Computed values

Within GGA-PBEsol, Co3Cu2 [C2/m] is found to have a mean density of states in a window of roughly ±0.2 eV centred on E$_{F}$ of 1.048 states/eV per atom, a spin polarization P close to the Fermi level of -68.72 % and a maximum site-projected spin moment of 1.570 μ_B.
Within PBE+D3(BJ), a sheet of trigonal HfSeTe [P3m1, No. 156] (3L) is found to have an average distance from each atom to its closest neighbor of 2.734 Å, a vertical distance between the top and bottom atoms of 16.15 Å and a mean spacing of neighbouring layers of 6.387 Å.
A neutral sulfur-on-selenium antisite defect in orthorhombic Cd$_{2}$SSe [Pmn2$_{1}$, No. 31] (simulation box of 32 atoms) was studied in DFT-LDA, where its calculated widest band gap in the vicinity of the Fermi level equals 0.622 eV and its calculated highest occupied to lowest unoccupied eigenvalue gap equals 0.622 eV.
Within PBE+D3(BJ), a sheet of monoclinic ZrSnSe$_{2}$S$_{2}$ [P2/m, No. 10] (number of layers: 1) is found to have a cleavage energy of 0.36 J/m2.
Within GGA-PBE, the neutral hydrogen interstitial in orthorhombic Sn$_{3}$Si$_{3}$Ge$_{10}$ [Imm2, No. 44] (simulation box of 32 atoms) is found to have a maximum host-atom displacement of 0.480 Å.
orthorhombic YTlBr$_{4}$ [Cmmm, No. 65] was studied in GGA-PBEsol, where its volume equals 37.6 A^3/atom.
Within r²SCAN, trigonal In$_{5}$GaN$_{6}$ [P31m, No. 157] is found to have a volume of 14.8 A^3/atom.
Within HSE06@PBE, cuprite-type Ag$_{2}$O(111) surface [Pn$\bar{3}$m, No. 224] (10.7 Å thick) is found to have an electron affinity of 4.45 eV.
orthorhombic PdSi(100) surface (11.2 Å thick) was studied in GGA-PBE, where its mean density of states in a window of roughly ±0.2 eV centred on E$_{F}$ equals 0.417 states/eV per atom.
Within GGA-PBE, hcp Ag(0001) surface [P6$_{3}$/mmc, No. 194] (4.8 Å thick) is found to have a surface energy per unit area of 0.71 J/m2. In experiments on Ag (Fm-3m), the mean surface energy is 1.14 J/m² (crystal-vapour).
orthorhombic Ni$_{12}$Al$_{2}$BiSb [Fmm2, No. 42] was studied in SCAN, where its mean density of states in a window of roughly ±0.4 eV centred on E$_{F}$ equals 0.772 states/eV per atom.
The (100) surface of W2Mo3 [C2/m] (6.4 Å film) was studied in GGA-PBE, where its calculated band-gap energy equals 0.00 eV.
Within HSE, a neutral oxygen vacancy (site 1 of 2) in monoclinic MgC$_{4}$H$_{4}$O$_{4}$ [C2, No. 5] (simulation box of 26 atoms) is found to have a calculated widest band gap in the vicinity of the Fermi level of 4.115 eV and a calculated highest occupied to lowest unoccupied eigenvalue gap of 4.115 eV.
Within GGA-PBEsol, wurtzite ZnO(10$\bar{1}$0) surface (5.6 Å thick) is found to have an average distance from each atom to its closest neighbor of 1.874 Å, a film thickness (nucleus to nucleus) of 3.821 Å and a shortest interatomic distance of 1.851 Å.
Within PBE+D3, alpha-quartz SiO$_{2}$(0001) surface (5.5 Å thick) is found to have an ionization potential (IP) of 8.23 eV. Measurements on SiO2 (amorphous) find an ionisation energy of 9.4 eV.
Within GGA-PBEsol, Ru2PtNi [Cm] is found to have a volume of 13.1 A^3/atom.
Within GGA-PBEsol, a neutral selenium self-interstitial in orthorhombic NaCuSe [Cmme, No. 67] (+0.8% biaxial (110) strain, 24-atom supercell, elemental reference states) (remark: doubtful: it includes the strain energy of another functional's geometry) is found to have an E$_{form}$ of 0.80 eV.
Within GGA-PBEsol, P substituting for C in TaNbC [P3m1] (1 in 9) is found to have an energy of substitution of 1.42 eV.
A bismuth-for-lead substitution in orthorhombic PbSiGe$_{2}$ [Pmn2$_{1}$, No. 31] (x_Bi = 25%) was studied in GGA-PBEsol, where its mean density of states in a window of roughly ±0.4 eV centred on E$_{F}$ equals 0.220 states/eV per atom.
A neutral O vacancy in AgNO2 [Imm2] (32-atom cell) was studied in r2SCAN+D3(BJ), where its avg. 1NN radial relaxation around the defect (+ outward, − inward) equals -0.366 Å and its maximum host-atom displacement equals 0.626 Å.
hexagonal LuThAl$_{6}$(11$\bar{2}$0) surface [P$\bar{6}$m2, No. 187] (9.4 Å thick) was studied in r2SCAN+D3(BJ)-ATM, where its workfunction equals 3.77 eV.
Within r²SCAN, orthorhombic CsK$_{3}$P$_{2}$O$_{6}$F$_{2}$ [Pmn2$_{1}$, No. 31] is found to have a density of 2.993 g cm⁻³, an average distance from each atom to its closest neighbor of 1.903 Å, a lattice constant a of 6.013 Å, a lattice parameter b of 7.710 Å, a lattice constant c of 10.68 Å and a mean nearest-neighbour (NN) distance of potassium for a coordination number of 7 of 2.937 Å.
Within r²SCAN, a sheet of Sn$_{2}$GeSe$_{6}$ is found to have an ionization potential (IP) of 6.17 eV.
Within rSCAN, Mn substituting for Ni in CoNi3Si8 [Pm-3m] (1 in 6) (remark: doubtful: it includes the strain energy of another functional's geometry) is found to have an energy of substitution of 0.76 eV.